{"formula": "Ge_1 on clean GaAs(110)", "xc": "r2SCAN+rVV10", "distance to the nearest Ga atom (at its lowest site) [Å]": 2.60, "height above the clean surface's outermost atom (at its lowest site) [Å]": 0.79, "Bader charge (at its lowest site) [e]": 0.17, "magnitude of its Hirshfeld spin moment (at its lowest site) [μB]": 0.00}